Task: estimate the PBEsol result for MgPt2In [I4/mmm].
Answer: heat of formation -0.67 eV per atom

Q: What does optB88-vdW give for YTaB₄ [P6/mmm] (remark: doubtful: it includes the strain energy of another functional's geometry)?
A: The heat of formation is -0.77 eV per atom.

Q: What does LDA give for SrPbSe₂ [P4/mmm]?
A: The heat of formation is -1.33 eV per atom.

Q: What does PBEsol give for BaHfN₂ [P4/nmm]?
A: The heat of formation is -1.48 eV per atom.

Q: What does PET-OMat-S (machine-learned potential) give for MgNi₂Ga [P6₃/mmc]?
A: The heat of formation is -0.30 eV per atom.

Task: estimate the LDA result for WAlO4 [P21/c] (remark: doubtful: it includes the strain energy of another functional's geometry).
Answer: heat of formation -2.77 eV per atom

Q: What does rev-vdW-DF2 give for ordered Sc₀.₈In₀.₂N [Immm] (remark: doubtful: it includes the strain energy of another functional's geometry)?
A: The heat of formation is -1.64 eV per atom.

Q: What does r2SCAN give for Li₂TlBiO₄ [I-42m]?
A: The heat of formation is -1.36 eV per atom.

Task: estimate the r2SCAN result for ordered Mg₀.₅Zn₀.₅S [Pmc2₁].
Answer: heat of formation -1.32 eV per atom

Task: estimate the r2SCAN result for MgLu₂O₄ [Imma].
Answer: heat of formation -3.49 eV per atom

Task: estimate the MS-PBEl result for Y₆NbO₁₂ [R-3].
Answer: heat of formation -3.33 eV per atom

Task: estimate the PBEsol+D3(BJ) result for Sr₂BiSbO₆ [R-3].
Answer: heat of formation -2.20 eV per atom

Task: estimate the PBEsol result for Mg₂ZnCd₃Se₆ [P1].
Answer: heat of formation -0.79 eV per atom

Q: What does MACE-MPA-0 (machine-learned potential) give for ordered Mg₀.₄Hg₀.₄Zn₀.₂S [I-4m2]?
A: The heat of formation is -0.77 eV per atom.

Q: What does PBEsol give for Hf₄RhZn [P4/mmm]?
A: The heat of formation is -0.40 eV per atom.

Task: estimate the vdW-DF result for LuCoSi [P4/nmm] (remark: doubtful: it includes the strain energy of another functional's geometry).
Answer: heat of formation -0.61 eV per atom

Q: What does OFR2 give for ordered BeZn₀.₅Cd₀.₅Se₂ [Pc] (remark: doubtful: it includes the strain energy of another functional's geometry)?
A: The heat of formation is -0.77 eV per atom.

Task: estimate the HSE06 result for Y₂NiAuC [P4/mmm].
Answer: heat of formation -0.57 eV per atom

Task: estimate the WC result for NaLaYAg [P4mm] (remark: doubtful: it includes the strain energy of another functional's geometry).
Answer: heat of formation 0.01 eV per atom

Task: estimate the optB88-vdW result for CdP₂ [P6₃/mmc].
Answer: heat of formation 0.06 eV per atom

Task: estimate the PBEsol result for MnFeInGa [Pmmm].
Answer: heat of formation 0.13 eV per atom

Task: estimate the HSE06 result for CeSH [P6₃/mmc].
Answer: heat of formation -1.97 eV per atom

Q: What does PBEsol give for GeS2 [Pna21]?
A: The heat of formation is -0.32 eV per atom.
As measured, GeS2 (phase not stated) has a formation enthalpy of -125.4 kJ/mol (298 K).

Q: What does rev-vdW-DF2 give for Cu2ZnSnSe3S [Cm] (remark: doubtful: it includes the strain energy of another functional's geometry)?
A: The heat of formation is -0.41 eV per atom.